First-principles data

compound	system	method	remark	intrinsic-atomic-orbital (IAO) charge of Al (ground state) [e]
Al2O3 on cation-terminated In0.5Ga0.5As(001)	Al atom (bonded to 5 O at 1.82 to 1.87 Å; 4.0 Å into the amorphous Al2O3 from the interface) in a stack	HSE06	one small model of the interface; the alloy is an ordered stand-in	1.33